Computed values

[r2SCAN meta-GGA] SrAg2GaGe (I4mm): density of states at the Fermi energy = 0.37 per eV per atom
[r2SCAN meta-GGA] Nb2PdAl (P4/mmm): density of states at the Fermi energy = 0.61 per eV per atom
[r2SCAN meta-GGA] Mg3RhIn2 (Cmmm): density of states at the Fermi energy = 0.38 per eV per atom
[r2SCAN meta-GGA] CaPd2Al (Pmmn): density of states at the Fermi energy = 0.31 per eV per atom
[r2SCAN meta-GGA] Ni2SnS3 (P-3m1): density of states at the Fermi energy = 0.29 per eV per atom
[r2SCAN meta-GGA] Mg4In3Sn2 (P-1): density of states at the Fermi energy = 0.38 per eV per atom
[r2SCAN meta-GGA] Ni2Pd3Au (P4/mmm): density of states at the Fermi energy = 0.99 per eV per atom
[r2SCAN meta-GGA] La2NiIr4P3 (P-4m2): density of states at the Fermi energy = 0.36 per eV per atom